* Nb (Im-3m), Sb migration by the vacancy mechanism, on Nb's site, paired with a vacancy of Nb: RPBE on r2SCAN geometries (remark: not checked against measurements) migration barrier (in all three dimensions) 0.77 eV, top of the highest hop in which the guest moves (above the lowest guest-vacancy pair) 0.59 eV, solute-vacancy binding energy (positive if they attract) 0.41 eV
* gaseous Hf(NMe2), name: (dimethylamido)hafnium: G0W0@ωB97X-D3(BJ)//ωB97X-D3(BJ) (remark: not checked against measurements) binding energy of occupied level 7 (counted from the highest, with levels of like energy grouped) 14.1 eV, binding energy of occupied level 8 (counted from the highest, with levels of like energy grouped) 15.3 eV, binding energy of occupied level 9 (counted from the highest, with levels of like energy grouped) 15.8 eV, binding energy of occupied level 10 (counted from the highest, with levels of like energy grouped) 15.9 eV, binding energy of occupied level 11 (counted from the highest, with levels of like energy grouped) 20.1 eV, binding energy of occupied level 12 (counted from the highest, with levels of like energy grouped) 23.1 eV
* KNbO3 with the perovskite structure, (111) film at +2% biaxial strain, space group Cm, pseudocubic axes a ≤ b ≤ c: DFT-LDA (remark: not checked against measurements) mean polar displacement of Nb along a 0.107 Å, mean polar displacement of Nb along b 0.097 Å, mean polar displacement of Nb along c 0.098 Å
* Ta substituting for one Si atom 5.1 Å below the Si-terminated (021) surface of TiSi2 in the C49 structure, axes a < c < b: r2SCAN+rVV10 on rescaled rev-vdW-DF2 geometries (remark: the same calculation in rev-vdW-DF2 missed its lab check on pure metals; the real surface would probably be partly covered by its own adatoms) substitution energy (Ta taken from solid Ta, Si returned to solid Si) 2.33 eV
* reaction Ru(cyclo[C(CH2CH3)CCHCHCH])(dmpd)* → Ru(dmpd)* + cyclo[C(CH2CH3)CCHCHCH]* on Ru(10-15), dmpd: 2,4-dimethylpentadienyl: harmonic transition-state theory on optB88-vdW//rev-vdW-DF2 (remark: the same calculation in rev-vdW-DF2 missed its lab check on barriers; an adsorbate's ring lies on the surface, and has nearly left its metal) log10 of the forward rate constant in s⁻¹ (200 °C) 4.8, log10 of the forward rate constant in s⁻¹ (300 °C) 6.3, log10 of the forward rate constant in s⁻¹ (400 °C) 7.4
* cubic CNb (Fm-3m, cubic), boron interstitial, under 1 bar each of B2H6 and H2, if no compound forms: PBEsol on rescaled r2SCAN geometries (remark: not checked against measurements; the defect's cell may have distorted, which slightly raises its energy) log10 of the solubility in B atoms per host atom (100 °C) -35.0, log10 of the solubility in B atoms per host atom (400 °C) -16.9, log10 of the solubility in B atoms per host atom (800 °C) -8.5
* 4H-CSi (P63mc, hexagonal), iron-for-silicon substitution, 4H polytype, hexagonal (h) Si site, charge +2, 2 unpaired electrons, no free-carrier scattering, 1e20 defects/cm³, 300 K, relaxation-time approximation: PBEsol (partly with r2SCAN force constants) + T-matrix and Boltzmann transport (remark: the same calculation in r2SCAN missed its lab check on dopants that give free carriers; the defect's scattering is probably a little low; leaves out scattering by the defect's spin or reorientation; from a small supercell, whose images affect the defect strongly; sensitive to a small gap between the defect's levels) phonon frequency (below which 50% of the heat is carried) 3.2 THz, phonon mean free path (below which 50% of the heat is carried) 1200 nm
* bare ZrO2(001) (monoclinic, rearranged, 11.2 HCl adsorbed per nm²), reaction HCl(g) → HCl(surface, split or whole), 1.07 nm² cell: HSE06//r2SCAN+rVV10 (remark: not checked against measurements; a rebuilt layer, which a real surface needn't reach) mean reaction energy (from zero up to this coverage) -0.94 eV, mean reaction energy (from 8.4 per nm² up to this coverage) -0.29 eV